Calculated properties

With LAK + Boltzmann transport with a constant mean free path, we obtain for Y2CH2 (space group P-3m1, No. 164) (geometry optimized at the r²SCAN level) (remark: the same calculation in r2SCAN missed its lab check; its Fermi surface is small, so slight doping could change this greatly; the mean Hall coefficient's sign depends on the scattering that is assumed) an ordinary weak-field Hall coefficient at 295 K (negative if electron-like) (field along a) of -110 ×10⁻¹⁰ m³/C, an ordinary weak-field Hall coefficient at 295 K (negative if electron-like) (field along c) of -82.4 ×10⁻¹⁰ m³/C and an ordinary weak-field Hall coefficient at 295 K (negative if electron-like) (averaged over directions) of -101 ×10⁻¹⁰ m³/C.
With r2SCAN + Boltzmann transport with a constant relaxation time, we obtain for tetragonal CuZr2 (geometry optimized at the r²SCAN level) (remark: this method missed its lab check on Hall coefficients for a constant mean free path; the lattice has imaginary phonons at 295 K in one or more functionals; the mean Hall coefficient's sign depends on the scattering that is assumed) an ordinary weak-field Hall coefficient at 295 K (negative if electron-like) (field along a) of 1.10 ×10⁻¹⁰ m³/C, an ordinary weak-field Hall coefficient at 295 K (negative if electron-like) (field along c) of -1.27 ×10⁻¹⁰ m³/C and an ordinary weak-field Hall coefficient at 295 K (negative if electron-like) (averaged over directions) of 0.310 ×10⁻¹⁰ m³/C.
Calculations on Be12Mo (space group I4/mmm, No. 139) (geometry optimized at the r²SCAN level) with LAK + Boltzmann transport with a constant relaxation time (remark: the same calculation in r2SCAN missed its lab check on Hall coefficients for a constant mean free path; the mean Hall coefficient's sign depends on the scattering that is assumed) yield an ordinary weak-field Hall coefficient at 295 K (negative if electron-like) (field along a) of 3.61 ×10⁻¹⁰ m³/C, an ordinary weak-field Hall coefficient at 295 K (negative if electron-like) (field along c) of 10.9 ×10⁻¹⁰ m³/C and an ordinary weak-field Hall coefficient at 295 K (negative if electron-like) (averaged over directions) of 6.06 ×10⁻¹⁰ m³/C.
Calculations on Sn6NiLu2 (space group Cmmm, No. 65) (r2SCAN-relaxed structure, a < c < b) with r2SCAN + SOC + Boltzmann transport with a constant relaxation time (remark: the same calculation in r2SCAN missed its lab check on Hall coefficients for a constant mean free path; a component's sign depends on the scattering that is assumed; so anisotropic that a polycrystal's value can lie far from the mean) yield an ordinary weak-field Hall coefficient at 295 K (negative if electron-like) (field along a) of 2.33 ×10⁻¹⁰ m³/C, an ordinary weak-field Hall coefficient at 295 K (negative if electron-like) (field along b) of -0.071 ×10⁻¹⁰ m³/C, an ordinary weak-field Hall coefficient at 295 K (negative if electron-like) (field along c) of 1.20 ×10⁻¹⁰ m³/C and an ordinary weak-field Hall coefficient at 295 K (negative if electron-like) (averaged over directions) of 1.15 ×10⁻¹⁰ m³/C.
Calculations on MgCu2-type Ni2Y (geometry optimized at the r²SCAN level) with r2SCAN + SOC + Boltzmann transport with a constant mean free path (remark: the same calculation in r2SCAN missed its lab check; the mean Hall coefficient's sign depends on the scattering that is assumed) yield an ordinary weak-field Hall coefficient at 295 K (negative if electron-like) of -1.15 ×10⁻¹⁰ m³/C.
With HSE06 + Boltzmann transport with a constant mean free path, we obtain for Ni5Ge3 (space group C2/c) (r2SCAN structure, axes c < b < a) (remark: the same calculation in r2SCAN missed its lab check) an ordinary weak-field Hall coefficient at 295 K (negative if electron-like) (averaged over directions) of 1.14 ×10⁻¹⁰ m³/C.
With LAK + Boltzmann transport with a constant relaxation time, we obtain for SrAu2Al2 (space group P4/nmm) (r2SCAN structure) (remark: the same calculation in r2SCAN missed its lab check on Hall coefficients for a constant mean free path; the mean Hall coefficient's sign depends on the scattering that is assumed; so anisotropic that a polycrystal's value can lie far from the mean) an ordinary weak-field Hall coefficient at 295 K (negative if electron-like) (field along a) of -1.69 ×10⁻¹⁰ m³/C, an ordinary weak-field Hall coefficient at 295 K (negative if electron-like) (field along c) of -0.122 ×10⁻¹⁰ m³/C and an ordinary weak-field Hall coefficient at 295 K (negative if electron-like) (averaged over directions) of -1.17 ×10⁻¹⁰ m³/C.
With LAK + Boltzmann transport with a constant relaxation time, we obtain for InPtLa (space group P-62m, No. 189) (geometry optimized at the r²SCAN level) (remark: the same calculation in r2SCAN missed its lab check on Hall coefficients for a constant mean free path) an ordinary weak-field Hall coefficient at 295 K (negative if electron-like) (field along a) of 2.29 ×10⁻¹⁰ m³/C, an ordinary weak-field Hall coefficient at 295 K (negative if electron-like) (field along c) of 12.0 ×10⁻¹⁰ m³/C and an ordinary weak-field Hall coefficient at 295 K (negative if electron-like) (averaged over directions) of 5.53 ×10⁻¹⁰ m³/C.
Calculations on SnNi4Lu (space group F-43m, No. 216) (geometry optimized at the r²SCAN level) with HSE06 + Boltzmann transport with a constant relaxation time (remark: the same calculation in r2SCAN missed its lab check on Hall coefficients for a constant mean free path) yield an ordinary weak-field Hall coefficient at 295 K (negative if electron-like) of 2.33 ×10⁻¹⁰ m³/C.
With PBEsol + Boltzmann transport with a constant relaxation time, we obtain for Li2AuSb (space group F-43m) (r2SCAN structure) (remark: the same calculation in r2SCAN missed its lab check on Hall coefficients for a constant mean free path; the lattice has imaginary phonons at 295 K in one or more functionals) an ordinary weak-field Hall coefficient at 295 K (negative if electron-like) of -7.99 ×10⁻¹⁰ m³/C.
With PBEsol + Boltzmann transport with a constant mean free path, we obtain for LuNiAl4 (space group Cmcm) (r2SCAN structure, axes a < c < b) (remark: the same calculation in r2SCAN missed its lab check; so anisotropic that a polycrystal's value can lie far from the mean) an ordinary weak-field Hall coefficient at 295 K (negative if electron-like) (field along a) of 2.90 ×10⁻¹⁰ m³/C, an ordinary weak-field Hall coefficient at 295 K (negative if electron-like) (field along b) of 2.13 ×10⁻¹⁰ m³/C, an ordinary weak-field Hall coefficient at 295 K (negative if electron-like) (field along c) of 1.89 ×10⁻¹⁰ m³/C and an ordinary weak-field Hall coefficient at 295 K (negative if electron-like) (averaged over directions) of 2.31 ×10⁻¹⁰ m³/C.
Calculations on NiScC2 (space group P4/nmm, No. 129) (geometry optimized at the r²SCAN level) with LAK + Boltzmann transport with a constant mean free path (remark: the same calculation in r2SCAN missed its lab check; the mean Hall coefficient's sign depends on the scattering that is assumed) yield an ordinary weak-field Hall coefficient at 295 K (negative if electron-like) (field along a) of 0.262 ×10⁻¹⁰ m³/C, an ordinary weak-field Hall coefficient at 295 K (negative if electron-like) (field along c) of 0.589 ×10⁻¹⁰ m³/C and an ordinary weak-field Hall coefficient at 295 K (negative if electron-like) (averaged over directions) of 0.371 ×10⁻¹⁰ m³/C.
With HSE06 + Boltzmann transport with a constant relaxation time, we obtain for RhSr2 (space group Fm-3m, No. 225) (geometry optimized at the r²SCAN level) (remark: the same calculation in r2SCAN missed its lab check on Hall coefficients for a constant mean free path; the lattice has imaginary phonons at 295 K in one or more functionals) an ordinary weak-field Hall coefficient at 295 K (negative if electron-like) of -2.40 ×10⁻¹⁰ m³/C.
With PBEsol + Boltzmann transport with a constant mean free path, we obtain for B1 NbC (geometry optimized at the r²SCAN level) (remark: the same calculation in r2SCAN missed its lab check) an ordinary weak-field Hall coefficient at 295 K (negative if electron-like) of -0.873 ×10⁻¹⁰ m³/C.
With PBEsol + Boltzmann transport with a constant mean free path, we obtain for YPdGa2 (space group Cmcm) (r2SCAN structure, axes a < c < b) (remark: the same calculation in r2SCAN missed its lab check) an ordinary weak-field Hall coefficient at 295 K (negative if electron-like) (field along a) of 3.34 ×10⁻¹⁰ m³/C, an ordinary weak-field Hall coefficient at 295 K (negative if electron-like) (field along b) of 6.59 ×10⁻¹⁰ m³/C, an ordinary weak-field Hall coefficient at 295 K (negative if electron-like) (field along c) of 3.57 ×10⁻¹⁰ m³/C and an ordinary weak-field Hall coefficient at 295 K (negative if electron-like) (averaged over directions) of 4.50 ×10⁻¹⁰ m³/C.
With r2SCAN + SOC + Boltzmann transport with a constant relaxation time, we obtain for PdZr2Sb3 (space group P-4m2, No. 115) (geometry optimized at the r²SCAN level) (remark: the same calculation in r2SCAN missed its lab check on Hall coefficients for a constant mean free path; a component's sign depends on the scattering that is assumed; so anisotropic that a polycrystal's value can lie far from the mean) an ordinary weak-field Hall coefficient at 295 K (negative if electron-like) (field along a) of 6.55 ×10⁻¹⁰ m³/C, an ordinary weak-field Hall coefficient at 295 K (negative if electron-like) (field along c) of -0.602 ×10⁻¹⁰ m³/C and an ordinary weak-field Hall coefficient at 295 K (negative if electron-like) (averaged over directions) of 4.17 ×10⁻¹⁰ m³/C.
Calculations on ZnPt5P (space group P4/mmm, No. 123) (geometry optimized at the r²SCAN level) with r2SCAN + Boltzmann transport with a constant relaxation time (remark: this method missed its lab check on Hall coefficients for a constant mean free path) yield an ordinary weak-field Hall coefficient at 295 K (negative if electron-like) (field along a) of 4.50 ×10⁻¹⁰ m³/C, an ordinary weak-field Hall coefficient at 295 K (negative if electron-like) (field along c) of 1.47 ×10⁻¹⁰ m³/C and an ordinary weak-field Hall coefficient at 295 K (negative if electron-like) (averaged over directions) of 3.49 ×10⁻¹⁰ m³/C.
With LAK + Boltzmann transport with a constant mean free path, we obtain for Al4W (space group Cm, No. 8) (r2SCAN-relaxed structure, c < a < b) (remark: the same calculation in r2SCAN missed its lab check; the mean Hall coefficient's sign depends on the scattering that is assumed; so anisotropic that a polycrystal's value can lie far from the mean) an ordinary weak-field Hall coefficient at 295 K (negative if electron-like) (averaged over directions) of 3.98 ×10⁻¹⁰ m³/C.
Calculations on SnCu3 (space group P6_3/mmc, No. 194) (geometry optimized at the r²SCAN level) with HSE06 + Boltzmann transport with a constant mean free path (remark: the same calculation in r2SCAN missed its lab check) yield an ordinary weak-field Hall coefficient at 295 K (negative if electron-like) (field along a) of 1.46 ×10⁻¹⁰ m³/C, an ordinary weak-field Hall coefficient at 295 K (negative if electron-like) (field along c) of 2.03 ×10⁻¹⁰ m³/C and an ordinary weak-field Hall coefficient at 295 K (negative if electron-like) (averaged over directions) of 1.65 ×10⁻¹⁰ m³/C.
Calculations on alpha-Ta5Si3 (space group I4/mcm, No. 140) (geometry optimized at the r²SCAN level) with PBEsol + Boltzmann transport with a constant mean free path (remark: the same calculation in r2SCAN missed its lab check) yield an ordinary weak-field Hall coefficient at 295 K (negative if electron-like) (field along a) of -4.36 ×10⁻¹⁰ m³/C, an ordinary weak-field Hall coefficient at 295 K (negative if electron-like) (field along c) of -5.03 ×10⁻¹⁰ m³/C and an ordinary weak-field Hall coefficient at 295 K (negative if electron-like) (averaged over directions) of -4.58 ×10⁻¹⁰ m³/C.
Calculations on Ru2SrAs2 (space group I4/mmm, No. 139) (geometry optimized at the r²SCAN level) with r2SCAN + SOC + Boltzmann transport with a constant relaxation time (remark: the same calculation in r2SCAN missed its lab check on Hall coefficients for a constant mean free path; the mean Hall coefficient's sign depends on the scattering that is assumed) yield an ordinary weak-field Hall coefficient at 295 K (negative if electron-like) (field along a) of 4.52 ×10⁻¹⁰ m³/C, an ordinary weak-field Hall coefficient at 295 K (negative if electron-like) (field along c) of -10.4 ×10⁻¹⁰ m³/C and an ordinary weak-field Hall coefficient at 295 K (negative if electron-like) (averaged over directions) of -0.444 ×10⁻¹⁰ m³/C.
With PBEsol + Boltzmann transport with a constant relaxation time, we obtain for Al4Sr10Si6O (space group Immm, No. 71) (crystal structure from r²SCAN, cell edges a, b, c in order of increasing length) (remark: the same calculation in r2SCAN missed its lab check on Hall coefficients for a constant mean free path; the mean Hall coefficient's sign depends on the scattering that is assumed; so anisotropic that a polycrystal's value can lie far from the mean) an ordinary weak-field Hall coefficient at 295 K (negative if electron-like) (field along a) of -26.0 ×10⁻¹⁰ m³/C, an ordinary weak-field Hall coefficient at 295 K (negative if electron-like) (field along b) of -37.9 ×10⁻¹⁰ m³/C, an ordinary weak-field Hall coefficient at 295 K (negative if electron-like) (field along c) of -14.0 ×10⁻¹⁰ m³/C and an ordinary weak-field Hall coefficient at 295 K (negative if electron-like) (averaged over directions) of -26.0 ×10⁻¹⁰ m³/C.
With r2SCAN + Boltzmann transport with a constant mean free path, we obtain for Al9Rh2 (space group P2_1/c, No. 14) (crystal structure from r²SCAN, cell edges a, b, c in order of increasing length) (remark: this method missed its lab check) an ordinary weak-field Hall coefficient at 295 K (negative if electron-like) (averaged over directions) of 4.64 ×10⁻¹⁰ m³/C.
Calculations on Pt2LaGe2 (space group P4/nmm, No. 129) (geometry optimized at the r²SCAN level) with r2SCAN + Boltzmann transport with a constant mean free path (remark: this method missed its lab check; the bands' parts of the mean Hall coefficient nearly cancel, so unequal scattering could change even its sign; so anisotropic that a polycrystal's value can lie far from the mean) yield an ordinary weak-field Hall coefficient at 295 K (negative if electron-like) (field along a) of 1.02 ×10⁻¹⁰ m³/C, an ordinary weak-field Hall coefficient at 295 K (negative if electron-like) (field along c) of -0.339 ×10⁻¹⁰ m³/C and an ordinary weak-field Hall coefficient at 295 K (negative if electron-like) (averaged over directions) of 0.567 ×10⁻¹⁰ m³/C.